Formula, Symmetry, Method, Mixing enthalpy with respect to Pa3̄ MgO₂ and Pa3̄ CaO₂ [meV per atom]
monoclinic Ca1 Mg1 O4, P2₁/c, HSE06, 28.22